Formula	Symmetry	Case	Method	Calculated band gap [eV]
Zn2GaAl3O8	Cm	-	DFT-LDA	2.28
bismuth triselenide	-	freestanding sheet	HSE06@PBE	1.39